{"compound": "Li2NbTe4V", "space_group": "P-6m2, #187", "method": "PBEsol+SOC", "remark": "doubtful: the gap is so narrow that the bands may be inverted", "electron effective mass [electron masses]": 0.96}
{"compound": "MgNbO6V", "space_group": "Cm, #8", "method": "DFT-PBEsol", "remark": "doubtful", "electron effective mass [electron masses]": 2.10}
{"compound": "C16H8F6O6S2", "space_group": "P-1, #2", "system": "1 GPa", "method": "N12", "remark": "doubtful", "electron effective mass [electron masses]": 2.95}
{"compound": "SSe5SiSn2", "space_group": "P3m1, #156", "method": "r2SCAN+rVV10", "electron effective mass [electron masses]": 0.50}
{"compound": "ordered Sc0.5Al0.25Ga0.25N", "space_group": "Pm, #6", "system": "5 GPa", "method": "SCAN+rVV10", "electron effective mass [electron masses]": 0.32}
{"compound": "CuHfLa3S7", "space_group": "P63, #173", "method": "GAM", "remark": "doubtful", "electron effective mass [electron masses]": 6.83}
{"compound": "C2HfSi", "space_group": "P63mc, #186", "method": "SCAN", "electron effective mass [electron masses]": 0.35}
{"compound": "Ba3Nb2O9Sr", "space_group": "P-3m1, #164", "system": "ε_[11-20] = +2.4%, uniaxial", "method": "DFT-PBEsol", "remark": "doubtful: the result may have an error that comes from the set-up or the analysis", "electron effective mass [electron masses]": 0.88}
{"compound": "Mg2Pb3S3Se2", "space_group": "R-3m", "method": "AM05", "electron effective mass [electron masses]": 0.28}
{"compound": "InO3Si", "space_group": "P-31m, #162", "system": "ε_[1-100] = -1%, uniaxial", "method": "mBJ", "electron effective mass [electron masses]": 0.46}
{"compound": "BiSbSe3", "system": "sheet", "method": "DFT-PBEsol", "electron effective mass [electron masses]": 0.11}
{"compound": "corundum-type indium(III) sulfide", "system": "uniaxial [11-20] strain of +1%, laterally clamped", "method": "DFT-r2SCAN", "electron effective mass [electron masses]": 0.10}